DFT results

orthorhombic Cu₂CdSiSe₄ (Aem2, no. 39) was studied in PBEsol, where its volume per atom equals 22.2 Å^3/atom. Within revTPSS, Bi at the Mg position in orthorhombic BaMgH₄ (Cmcm, no. 63) (1 in 8) is found to have a total spin moment per cell of 1 μ_B and a largest local spin magnetic moment μ_spin of 0.407 μ_B.